DFT results

Compound, Symmetry, Case, Method, Remark, Principal ²⁹Si hyperfine value (smallest in size) [MHz], Principal ²⁹Si hyperfine value (middle in size) [MHz], Principal ²⁹Si hyperfine value (largest in size) [MHz]
elemental silicon-I, -, "interstitial copper atom complexed with substitutional germanium (Cu_i–Ge_Si), charge 0, spin 1/2, about C2v symmetry, nucleus: Si with 4 Si at 2.35 to 2.36 Å, 4.8 Å from the atom with the most spin, mean of 2 alike", HSE06, probably depends on the cell's size; the isotropic part lacks core polarization, -57.1, -57.2, -62.3
4H-SiC, P63mc, "Hg on Si's site, 4H polytype, charge +1, spin 3/2, on the hexagonal site of Si, about C3v symmetry, nucleus: Si with 4 C at 1.86 to 1.88 Å, 1.86 Å from the atom with the most spin, mean of 3 alike, the higher in isotropic coupling's size of 2 such", HSE06, the isotropic part lacks core polarization, 5.83, 6.86, 6.89
β-trisilicon tetranitride, -, "substitutional palladium on the silicon site (PdSi), charge +1, spin 1/2, about Cs symmetry, nucleus: Si with 4 N at 1.72 to 1.73 Å, 3.15 Å from the atom with the most spin, mean of 2 alike", HSE06, the isotropic part lacks core polarization, -4.18, -4.68, -8.64